First-principles data

GGA-PBEsol gives sulfur replacing phosphorus in Ga4NPAs2 (Pmm2) (1 in every 4 substituted) an electronic DOS in a window of about ±0.4 eV centered on the Fermi energy of 0.097 states/eV per atom. r2SCAN+SOC gives AlRhHf (Pnma) an electronic DOS in a window of about ±0.4 eV centered on the Fermi energy of 0.466 states/eV per atom.